| formula | symmetry | theory | E_onset (direct absorption, α = 1/μm) [eV] | computed E_onset − Eg [eV] | E_onset (direct absorption, α = 10/μm) [eV] | α_dir(589 nm) [per μm] | ideal solar cell efficiency η (thickness L = 0.5 μm, direct absorption) [%] |
|---|---|---|---|---|---|---|---|
| ordered Cs0.5Rb0.375Na0.125Cl | R-3m | r²SCAN+rVV10 shifted to the HSE06 gap | 6.16 | 0.04 | 6.80 | 0.00 | 0.0 |
| AgRhF4 | Cmmm | r²SCAN shifted to the HSE06 gap | 3.00 | 0.24 | 3.53 | 0.00 | 4.5 |